First-principles data

bare (111) face of copper, bis(ethylcyclopentadienyl)ruthenium adsorbed on a full inhibitor layer of methanesulfonic acid (bound by MeSO3H → CH3SO3* + ½ H2; 5.4 per nm²), less one molecule per cell,, 1.48 nm² supercell, gas pressure 10 Pa
functional: transition-state theory on optB88-vdW//r2SCAN+rVV10
remark: not checked against measurements; the reference layer relaxed to a lower form; with estimated vibrations
log10 of the equilibrium site occupancy (fraction of sites) by the intact molecule at 250 °C, neglecting reactions: -5.5

amorphous Al2O3 surface with an OH density of 7.2 nm⁻², WCl5 adsorbed on a full inhibitor layer of bis(dimethylamino)dimethylsilane (bound by SiMe2(NMe2)2 + H* → SiC4H12N* + C2H7N; 1.8 per nm²), less one molecule per cell,, 1.11 nm² supercell, gas pressure 10 Pa
functional: transition-state theory on rev-vdW-DF2//r2SCAN+rVV10
remark: not checked against measurements; one patch of a glass that a learned potential made; the slab has a lower form; with estimated vibrations
log10 of the equilibrium site occupancy (fraction of sites) by the intact molecule at 400 °C, neglecting reactions: -2.8

bare (110) face of tungsten, Mo(CO)6 adsorbed on a full inhibitor layer of acetic acid (bound by AcOH → C2H3O2* + ½ H2; 7.4 per nm²), less one molecule per cell,, 1.48 nm² supercell, gas pressure 10 Pa
functional: transition-state theory on rev-vdW-DF2//r2SCAN+rVV10
remark: not checked against measurements; with estimated vibrations
log10 of the equilibrium site occupancy (fraction of sites) by the intact molecule at 250 °C, neglecting reactions: -10.4

amorphous HfO2 with 6.7 OH per nm², benzotriazole adsorbed, 1.19 nm² cell, gas at 10 Pa
functional: transition-state theory on HSE06-D3(BJ)//r2SCAN+rVV10
remark: not checked against measurements; one patch of a glass that a learned potential made
log10 of the equilibrium site occupancy (fraction of sites) by the intact molecule at 250 °C, neglecting reactions: 0.0

amorphous SiO2 surface with an OH density of 4.1 nm⁻², dichlorodimethylsilane adsorbed, 1.45 nm² supercell, gas pressure 10 Pa
functional: transition-state theory on optB88-vdW//r2SCAN+rVV10
remark: not checked against measurements; one patch of a glass that a learned potential made; the slab has a lower form
log10 of the equilibrium site occupancy (fraction of sites) by the intact molecule at 250 °C, neglecting reactions: -3.5

amorphous Ta2O5 surface with an OH density of 4.7 nm⁻², tricarbonyl(trimethylenemethane)ruthenium adsorbed on a full inhibitor layer of ethanol (bound by EtOH + OH* → C2H5O* + H2O; 4.7 per nm²), 1.27 nm² supercell, gas pressure 10 Pa
functional: transition-state theory on ωB97M-V//r2SCAN+rVV10
remark: not checked against measurements; one patch of a glass that a learned potential made; the slab has a lower form; with estimated vibrations
log10 of the equilibrium site occupancy (fraction of sites) by the intact molecule at 250 °C, neglecting reactions: -8.9

OH/NH-covered β-Si3N4(0001), with 6.0 OH nm⁻² and 6.0 NH nm⁻², HfCl4 adsorbed on a full inhibitor layer of (dimethylamino)trimethylsilane (bound by SiMe3(NMe2) + H* → SiC3H9* + C2H7N; 2.0 per nm²), less one molecule per cell,, 1.50 nm² supercell, gas pressure 10 Pa
functional: transition-state theory on ωB97M-V//r2SCAN+rVV10
remark: not checked against measurements; the slab has a lower form; with estimated vibrations
log10 of the equilibrium site occupancy (fraction of sites) by the intact molecule at 250 °C, neglecting reactions: 0.0

TiN(100) (clean surface), MoCl5 adsorbed on a full inhibitor layer of trimethoxy(phenyl)silane (bound by SiPh(OMe)3 → SiC8H11O2* + CH3O*; 1.1 per nm²), less one molecule per cell,, 1.78 nm² supercell, gas pressure 10 Pa
functional: transition-state theory on r2SCAN+rVV10
remark: not checked against measurements; with estimated vibrations
log10 of the equilibrium site occupancy (fraction of sites) by the intact molecule at 400 °C, neglecting reactions: 0.0

H-terminated Si(100)-(2×1), one H per surface dimer atom, (1,3-cyclohexadiene)(p-cymene)ruthenium adsorbed, 1.18 nm² supercell, gas pressure 10 Pa
functional: transition-state theory on rev-vdW-DF2//r2SCAN+rVV10
remark: not checked against measurements; crowded by its periodic images
log10 of the equilibrium site occupancy (fraction of sites) by the intact molecule at 250 °C, neglecting reactions: -8.0

bare (0001) face of ruthenium, (cyclopentadienyl)tris(dimethylamido)hafnium adsorbed on a full inhibitor layer of trichloro(propyl)silane (bound by Si(nPr)Cl3 → SiC3H7Cl* + 2 Cl*; 1.3 per nm²), less one molecule per cell,, 1.57 nm² supercell, gas pressure 10 Pa
functional: transition-state theory on r2SCAN+rVV10
remark: not checked against measurements; the inhibitors move aside, over an unknown barrier; with estimated vibrations
log10 of the equilibrium site occupancy (fraction of sites) by the intact molecule at 250 °C, neglecting reactions: 0.0

bare Mo(110), Mo(CO)6 adsorbed on a full inhibitor layer of CF3COOH (bound by CF3COOH → C2OF3* + O* + ½ H2; 3.9 per nm²), less one molecule per cell,, 1.54 nm² cell, gas at 10 Pa
functional: transition-state theory on r2SCAN+rVV10
remark: not checked against measurements; with estimated vibrations
log10 of the equilibrium site occupancy (fraction of sites) by the intact molecule at 250 °C, neglecting reactions: -5.3

Cu2O(100) surface bearing 5.6 bridging OH groups per nm², representing the native oxide of copper, (dimethylamino)trimethylsilane adsorbed, 1.43 nm² supercell, gas pressure 10 Pa
functional: transition-state theory on rev-vdW-DF2//r2SCAN+rVV10
remark: not checked against measurements
log10 of the equilibrium site occupancy (fraction of sites) by the intact molecule at 250 °C, neglecting reactions: -6.2